Compound  Space group  System  Functional  Remark  Result
tetragonal SrTiO3  I4/mcm, #140  W-on-Sr substitution, on 1 of 8 sublattice sites  DFT (r2SCAN)  -  net spin magnetization integrated over the cell 4 Bohr magnetons
Mg2Si3O8  C2/m  (110) surface, 14.2 Å film  rSCAN  -  EA 2.6 eV
In3Ga5Se4S4  Pm, #6  nanosheet, 2-layer slab  N12  doubtful  EA 3.9 eV
CaRu6P4  P-6m2, #187  neutral interstitial N, 33-atom supercell, referenced to the pure elements  DFT (PBEsol)  -  ΔEf 1.6 eV
Zr3N2  R-3c, #167  -  DFT (LDA)  -  N(E) within ~0.2 eV of EF 0.446 states/eV per atom
WV2MoSe8  Cm, #8  -  DFT (LDA)  -  N(E) within ~0.4 eV of EF 0.446 states/eV per atom
Y6As2SbBi3  P-1  neutral Sb-on-As antisite, 36-atom cell  DFT (r2SCAN)  -  N(E) within ~0.4 eV of EF 0.134 states/eV per atom
HfTa2Se6  C2/m, #12  -  HISS  -  N(E) within ~0.2 eV of EF 0.381 states/eV per atom